We ran DFT-r2SCAN on Pb2CdTeO6 (C2/c) and found that its effective mass of electrons along the crystallographic b axis is 0.75 m0, its electron effective mass at 8° from the a axis is 0.82 m0 and its electron effective mass at 8° from the normal to the ab plane is 1.3 m0.
When BaCuPS4 (I-4) is calculated with r2SCAN+rVV10, the ab-plane effective electron mass is 1.9 m0 and the electron mass parallel to the c-axis is 2.2 m0.
When YFeF6 (R-3) is calculated with r2SCAN+U, the ab-plane effective electron mass is 41 m0.
When CaCuO2 (P21/c) is calculated with DFT-r2SCAN, the electron mass parallel to the c-axis is 1.2 m0 and the effective mass of electrons along the crystallographic b axis is 9.4 m0.